First-principles data

Formula  Symmetry  Theory  Remark  Excess enthalpy over a mechanical mixture of Cm Na₂HgSnSSe₃ and Cm Cu₂HgSnSSe₃ [meV/atom]
CuHgNaSSe₃Sn  P1  r²SCAN+rVV10  doubtful: it includes the strain energy of another functional's geometry  13.57